formula & symmetry & functional & result \\
\hline
NaSiO(OH)$_3$ & P$\bar{3}$1c, no. 163 & r2SCAN+rVV10 & elastic shear modulus 23 GPa; Young modulus 60 GPa \\
MnSc$_4$AlNb$_6$O$_{24}$ & P$\bar{1}$, no. 2 & r2SCAN & energy relative to the most stable decomposition products 16 meV/atom \\